formula, space group, system, theory, remark, result
orthorhombic HfSi2O6, C222, at 5 GPa, DFT (PBEsol), doubtful, hole effective mass (harmonic mean over directions) 1.784 m_0
trigonal SnPbMg2Se2Te2, P3m1, -2% biaxial strain in the (0001) plane, HSE06 hybrid DFT, -, cell volume per atom 31.1 Å3/atom